Simulation summary

Formula & Symmetry & Case & Theory & Remark & Result \\
\hline
SnWO5 & Pmm2 & at 8 GPa & DFT-PBEsol & - & DOS within ~0.4 eV of E$_F$ 0.128 states/eV per atom \\
Ni7AuIn4 & P2/m & +4.5% shear strain between [100] and [010] & DFT (LDA) & - & DOS within ~0.4 eV of E$_F$ 0.702 states/eV per atom \\
thallium monosulfide & I4/mcm & - & DFT (r2SCAN) & doubtful & DOS within ~0.4 eV of E$_F$ 0.226 states/eV per atom \\
SrCo2O3 & Cmmm & spins ferromagnetic & PW91+U & - & DOS within ~0.4 eV of E$_F$ 0.447 states/eV per atom; spin polarization near the Fermi level -63.82 %; largest local magnetic moment (spin contribution) 2.473 μB \\
TaPt$_3$S$_2$Se$_6$ & Pm & +1% biaxial strain in the (010) plane & PBE+D3(BJ) & - & DOS within ~0.4 eV of E$_F$ 0.249 states/eV per atom; total energy per atom referenced to zero strain 1.345 meV atom⁻¹; mean in-plane stress (negative in compression) 1.049 GPa \\
copper cobalt tin selenide & Fmm2 & at 4.5 GPa & DFT (r2SCAN) & - & DOS within ~0.4 eV of E$_F$ 0.201 states/eV per atom; largest local magnetic moment (spin contribution) 2.097 μB \\
Mg$_4$VN$_4$ & P$\bar{4}$3m & spins ferromagnetic & DFT-PBEsol & - & DOS within ~0.4 eV of E$_F$ 0.306 states/eV per atom; spin polarization near the Fermi level 89.03 %; largest local magnetic moment (spin contribution) 0.970 μB \\
NbTi3Si8 & Pmm2 & +2% uniaxial strain along [100] & DFT-PBEsol & doubtful: the average over energy may be far from the value at the Fermi level itself, and can even change the other way & DOS within ~0.4 eV of E$_F$ 0.344 states/eV per atom \\
Y$_2$CoGa$_8$ & P4/mmm & -2% uniaxial strain along [001] & DFT (r2SCAN) & - & DOS within ~0.4 eV of E$_F$ 0.327 states/eV per atom; total energy per atom referenced to zero strain 3.465 meV atom⁻¹; uniaxial stress (tension positive) -2.930 GPa \\
Ti$_3$Mo$_3$Al$_2$C$_4$ & P$\bar{3}$m1 & at 4 GPa & DFT-PBE & doubtful: the average over energy may be far from the value at the Fermi level itself, and can even change the other way & DOS within ~0.4 eV of E$_F$ 0.443 states/eV per atom \\
Ni4Bi3Sb & P-3m1 & P-3m1 order with 50% unlike pairs & DFT (r2SCAN) & - & DOS within ~0.4 eV of E$_F$ 0.572 states/eV per atom \\
ScB2Sb3 & P-6m2 & on the lattice of AlB2Sb3 & DFT (LDA) & - & DOS within ~0.4 eV of E$_F$ 0.500 states/eV per atom \\
HfTiSbP & P6$_3$mc & - & WC & - & DOS within ~0.4 eV of E$_F$ 0.373 states/eV per atom \\
MoTiN$_2$ & C2 & - & MS2 & - & DOS within ~0.4 eV of E$_F$ 0.429 states/eV per atom \\
CuRh$_2$O$_4$ & Fd$\bar{3}$m & - & DFT-PBEsol & doubtful & DOS within ~0.4 eV of E$_F$ 0.653 states/eV per atom; spin polarization near the Fermi level -25.38 % \\
sodium thallide & Cmmm & - & rSCAN & - & DOS within ~0.4 eV of E$_F$ 0.483 states/eV per atom \\